Calculated properties

Q: What does DFT-r2SCAN give for Ti2Ba3S7 in I4/mmm, #139 (remark: without LO-TO splitting)?
A: The highest optical phonon frequency at Γ is 329 cm^-1.